{"compound": "H diffusion along the Σ5 (210)[001] symmetric tilt grain boundary in fcc Ir", "method": "PBEsol", "remark": "the same calculation in r2SCAN missed its lab check", "ΔE_sub of H relative to the most stable H state there [eV]": 1.09, "energy of the H interstitial relative to the lowest-energy H configuration there [eV]": 0.00}
{"compound": "amorphous mixed oxide of indium, gallium and zinc in the atomic proportions 3:1:1", "system": "O atom (bonded to 3 In and 1 Ga; 3.94 Å from the defect) at interstitial H (charge -1; as H on metal; nearest metals In at 1.8 Å, In at 2.0 Å, Ga at 3.2 Å, Zn at 3.3 Å and Ga at 3.5 Å)", "method": "LAK on r2SCAN geometries", "remark": "such values missed their lab check; a learned potential made the glass; usually not the lowest form at this charge", "NQCC C_Q for ¹⁷O [MHz]": -3.13}
{"compound": "Zn→Ni substitution (Zn in place of Ni) at the Σ3 (111)[1-10] symmetric tilt GB in CsCl-structure NiAl", "system": "0.57 nm² per solute atom", "method": "r²SCAN", "remark": "not checked against measurements; the fracture surfaces are metastable", "Rice-Wang embrittlement energy per solute atom, signed negative for embrittlers and positive for cohesion enhancers, solute at its lowest-energy site on either fracture surface [eV]": -0.90, "change in work of separation per unit area (solute at its most stable site on either fracture surface) [J m-2]": -0.25, "FS segregation energy of the solute from a substitutional site in bulk NiAl, minimum-energy site on either fracture surface (negative = bound) [eV]": -1.42}
{"compound": "gaseous LaEt2(NH2)", "system": "name: amidodiethyllanthanum", "method": "binary-encounter-Bethe (BEB) theory on Hartree-Fock orbitals with an ωB97M-V threshold", "remark": "not checked against measurements", "σ_max (total electron-impact ionization) [Å²]": 20.3, "electron kinetic energy at the ionisation cross-section peak (E_peak) [eV]": 70}
{"compound": "(101) surface of α-cristobalite SiO2 with 4.9 Q³ silanols/nm²", "system": "band of the umbrella of CH3 bonded to Si (3 modes per cell) at the reacting site before the step O-SiMe3* + AlCl3 → O-AlCl2* + SiMe3Cl (earlier: SiMe3(NMe2) binds at O-H and loses NMe2 as HNMe2), simulation cell of 1.6 nm²", "method": "r2SCAN+rVV10", "remark": "such values missed their lab check in r2SCAN+rVV10", "minimum harmonic wavenumber among the band's modes [1/cm]": 1268, "harmonic wavenumber of the highest mode in the band [1/cm]": 1279}
{"compound": "an O vacancy with added N near the interface of amorphous ZrO2 on amorphous SiO2", "system": "0.3 Å into the amorphous ZrO2 from interface 1", "method": "HSE06", "remark": "one site in one model", "net spin magnetic moment in charge state +4 [μB]": 1, "shortest interatomic distance from the N atom to a bonded neighbour, O, charge state +4 [Å]": 1.261, "intrinsic atomic orbital charge, N atom, q = +4 [e]": 0.06, "largest atomic Hirshfeld spin population, on N, charge state +4 [μB]": 0.46}
{"compound": "monoclinic hafnium oxide", "space_group": "#14", "system": "Ta-La pair (Ta_Hf–La_Hf), charge -1, spin 1/2, about C1 symmetry, nucleus: Ta with 7 O at 1.98 to 2.25 Å, part of the defect and with the most spin", "method": "DD-PBE0 on HSE06 geometries", "remark": "transition-metal guests' couplings missed their lab check; much of the isotropic part may be the PAW potential's error; the PAW potential made test molecules' isotropic parts too large; the orbital term is left out, and may be large; the isotropic part lacks core polarization", "¹⁸¹Ta isotropic hyperfine constant a [MHz]": -532}
{"compound": "O vacancy with added H near the Si4O5N2/Si(001) interface", "system": "at a depth of 0.6 Å in amorphous Si4O5N2 from interface 1", "method": "r²SCAN", "remark": "one site in one model; not checked against measurements", "hydrogen binding energy (positive when bound, relative to the free atom) for a charge-conserving reaction at q = +1 [eV]": 4.02, "hydrogen binding energy (positive when bound, relative to the free atom) for a charge-conserving reaction at q = 0 [eV]": 3.10, "hydrogen binding energy (positive when bound, relative to the free atom) for a charge-conserving reaction at q = -1 [eV]": 4.09, "binding energy relative to an isolated H atom with the Fermi level at the Si valence band maximum (positive = bound) [eV]": 3.20, "binding energy referenced to a single H atom in vacuum (Fermi level midway between the Si VBM and CBM, positive for exothermic binding) [eV]": 3.17, "binding energy E_b with respect to a free H atom (E_F at the Si CBM, E_b > 0 if bound) [eV]": 3.55}
{"compound": "3C-SiC(001)-2×1, otherwise covered with H", "system": "reaction SiH2(g) → SiH2* (addition to dangling bonds; the Si atom bridges the two sites) at the two atoms of one dimer (bare Si and bare Si), surface supercell of 1.52 nm²", "method": "r2SCAN+rVV10", "remark": "not checked against measurements; a structure isn't fully relaxed; other bonds change too; the product isn't quite the equation's", "reaction energy relative to the separated reactants [eV]": -4.14}
{"compound": "unsupported (010) nanosheet comprising 6 cationic layers of orthorhombic Pca21-ZrO2", "system": "polar axis ∥ c, double-sided H2O adsorption at 4 per 27 Å² per face", "method": "HSE06 on r2SCAN+rVV10 geometries", "remark": "the same calculation in r2SCAN+rVV10 missed its lab check; the bare film is only metastable", "energy of adsorption on the initially bare film, per H2O (negative when energetically favoured) [eV]": -1.007}
{"compound": "an extra Zn atom in amorphous MoN", "system": "relaxed from the largest voids, mean over sites", "method": "r²SCAN", "remark": "this method missed its lab check; a learned potential made the glass; some hops end in hardly any well; other atoms move most in some hops; single hops understate the barrier to diffusion", "energy barrier of the most facile single hop [eV]": 1.02, "solution energy at the transition state of the lowest-barrier hop (bulk Zn reference) [eV]": 1.89}
{"compound": "bare (111)-oriented copper surface", "system": "Cl atom (bonded to 3 Cu of the surface; one of 2 alike) of the adsorbed product of the step WCl4* → WCl3* + Cl* (earlier: WCl5 dissociates at its bond to Cl), coverage 1.14 × 10¹⁴ cm⁻²", "method": "RPBE ΔSCF on r2SCAN+rVV10 geometries", "remark": "not checked against measurements; the product may have lower forms", "Cl 2p3/2 binding energy shift relative to Cl bonded to H in gas-phase HCl (work function of the adsorbate-free surface added) [eV]": -4.44}